* Ruddlesden–Popper Zr2Ba3O7: r2SCAN meta-GGA epitaxial strain on germanium (001) at the optimal symmetry-conserving lattice match 4.6 %, minimal coincident interface area (MCIA) with Ge(001) at 2% tolerance 145 Å², lattice mismatch strain with Ge(001) for the best simple match that retains symmetry 4.6 %, ε_misfit on Ge(001) (best simple lattice match) 4.6 %
* Zr3Ba8Sb4O24 in I4/mmm: r2SCAN meta-GGA epitaxial strain on germanium (001) at the optimal symmetry-conserving lattice match 3.1 %, lattice mismatch strain with Ge(001) for the best simple match that retains symmetry 3.1 %, ε_misfit on Ge(001) (best simple lattice match) 3.1 %